Calculated properties

| Formula | Case | Method | Remark | Result |
|---|---|---|---|---|
| wurtzite CoO(0001) with 5.7 bridging OH per nm² (a model of cobalt's native oxide), carrying the product of O-H* + Mo(NMe2)4 → O-Mo(NMe2)3* + HNMe2 | reaction Mo(NMe2)3* + H2 → MoH(NMe2)2* + HNMe2, 1.40 nm² supercell | r2SCAN+rVV10 | not checked against measurements; its electronic state is in doubt; the precursor's own reaction is doubtful; the reference surface relaxed to a lower form | overall energy change of reaction from isolated reactants to isolated products 0.50 eV |
| aminated monoclinic HfO2(001), with 3.8 bridging NH2 and 3.8 bridging OH per nm² | reaction [C6H6N]* + HfCl4 → Cl* + [C6H6N]HfCl3 at a full inhibitor layer of aniline (bound by aniline + NH2* → C6H6N* + NH3; 3.8 per nm²), 1.06 nm² cell | optB88-vdW//r2SCAN+rVV10 | not checked against measurements; in the adsorbed product the ligand only bridges to the surface; the slab has a lower form | E(adsorbed products) − E(separated reactants) -0.29 eV |
| clean TiN (100) facet | reaction [C6H6N]* + AlHMe2 → Me* + [C6H6N]AlHMe* (AlHMe2 = hydridodimethylaluminium) at a full inhibitor layer of aniline (bound by aniline → C6H6N* + ½ H2; 4.5 per nm²), less one molecule per cell,, 1.78 nm² supercell | optB88-vdW//r2SCAN+rVV10 | not checked against measurements | overall energy change of reaction from isolated reactants to isolated products 1.37 eV |
| pristine W(110) | reaction [C4H9S]* + MoCp2H2 → H* + [C4H9S]MoH(C5H5)2 (MoCp2H2 = bis(cyclopentadienyl)dihydridomolybdenum) at a full inhibitor layer of butanethiol (bound by BuSH → C4H9S* + ½ H2; 6.1 per nm²), less one molecule per cell,, 1.48 nm² supercell | r2SCAN+rVV10 | not checked against measurements; other bonds change too; the reference layer relaxed to a lower form | E(adsorbed products) − E(separated reactants) 1.27 eV; overall energy change of reaction from isolated reactants to isolated products 1.69 eV |
| amorphous SiO2 with 4.1 OH per nm² | reaction O-H* + HfCp(NMe2)3 → O-Hf(C5H5)(NMe2)2* + HNMe2 (HfCp(NMe2)3 = (cyclopentadienyl)tris(dimethylamido)hafnium) at a full inhibitor layer of (dimethylamino)dimethyl(octyl)silane (bound by SiMe2(nOct)(NMe2) + H* → SiC10H23* + C2H7N; 2.8 per nm²), less one molecule per cell,, 1.45 nm² cell | r2SCAN+rVV10 | not checked against measurements; one patch of a glass that a learned potential made; the reference layer relaxed to a lower form; the slab has a lower form | E(adsorbed products) − E(separated reactants) -0.76 eV |
| amorphous MoO₃ with 4.1 OH/nm² (model of the native oxide on Mo) | reaction C4H12NSi* + H2 → C4H13NSi + H* at a full inhibitor layer of bis(dimethylamino)dimethylsilane (bound by SiMe2(NMe2)2 + H* → SiC4H12N* + C2H7N; 2.0 per nm²), 1.46 nm² supercell | r2SCAN+rVV10 | this method missed its lab check on layers' densities and losses; one patch of a glass that a learned potential made | overall energy change of reaction from isolated reactants to isolated products 1.83 eV |
| 2×1 reconstruction of the Si₀.₅Ge₀.₅ (100) surface terminated with one hydrogen per dimerized atom | reaction Ge-H* + GeCl4 → Ge-GeCl3* + HCl, 1.22 nm² supercell | optB88-vdW//r2SCAN+rVV10 | not checked against measurements; one random arrangement of the alloy | overall energy change of reaction from isolated reactants to isolated products -0.62 eV |
| (110) face of silicon in which every outermost atom carries one hydrogen atom | reaction Si-H* + MoOCl4 → Si-Cl* + MoHOCl3, 1.25 nm² supercell | r2SCAN+rVV10 | not checked against measurements; the gaseous product is hardly bound there | E(adsorbed products) − E(separated reactants) -0.10 eV |
| bare Ru(0001) | reaction MeSO3H → CH3O3S* + H* (by C-H scission; MeSO3H = methanesulfonic acid), 1.01 nm² cell | rev-vdW-DF2//r2SCAN+rVV10 | not checked against measurements | ΔE_rxn (separated reactants → adsorbed products, surface annealed) -1.49 eV |
| β-Si₃N₄(0001) (surface groups per nm²: 6.0 Si-H, 6.0 NH) | reaction Si-H* + HfCp(NMe2)3 → Si-Hf(C5H5)(NMe2)2* + HNMe2 (HfCp(NMe2)3 = (cyclopentadienyl)tris(dimethylamido)hafnium), 1.50 nm² supercell | r2SCAN+rVV10 | not checked against measurements | overall energy change of reaction from isolated reactants to isolated products 0.88 eV |
| pristine Co(0001) | reaction [C2H3O2]* + CoCp2 → C5H5* + [C2H3O2]Co(C5H5)* (CoCp2 = bis(cyclopentadienyl)cobalt) at a full inhibitor layer of acetic acid (bound by AcOH → C2H3O2* + ½ H2; 6.8 per nm²), less one molecule per cell,, 1.47 nm² supercell | rev-vdW-DF2//r2SCAN+rVV10 | not checked against measurements | E(adsorbed products) − E(separated reactants) 0.38 eV |
| non-crystalline Al₂O₃ (OH coverage 7.2 nm⁻²) carrying the Ru(chd)(CO)₂* fragment of Ru(chd)(CO)₃ → Ru(chd)(CO)₂* + CO | reaction Ru(chd)(CO)2* + H2 → Ru(chd)(CO)(H2)* + CO, 1.11 nm² supercell | HSE06-D3(BJ)//r2SCAN+rVV10 | not checked against measurements; one patch of a glass that a learned potential made; the slab has a lower form | E(adsorbed products) − E(separated reactants) 1.00 eV; overall energy change of reaction from isolated reactants to isolated products 1.24 eV; ΔE_des (gaseous product) 0.23 eV |
| pristine Cu(111) | reaction Ru(tmm)(CO)3 → Ru(tmm)(CO)2* + CO* (Ru(tmm)(CO)3 = tricarbonyl(trimethylenemethane)ruthenium) at a full inhibitor layer of 1,2,4-triazole (bound by triazole → C2H2N3* + ½ H2; 5.4 per nm²), less one molecule per cell,, 1.48 nm² supercell | r2SCAN+rVV10 | not checked against measurements; a spectator ligand has slipped on or left its metal; the inhibitors move aside, over an unknown barrier | E(adsorbed products) − E(separated reactants) 0.46 eV |
| O-precovered Mo(110) (θ = 0.5 ML, threefold hollows, 2×1 structure) | reaction Ru(tmm)(CO)3 → RuC6H6O2* + CO* (Ru(tmm)(CO)3 = tricarbonyl(trimethylenemethane)ruthenium), 1.12 nm² supercell | r2SCAN+rVV10 | not checked against measurements | E(adsorbed products) − E(separated reactants) -1.22 eV |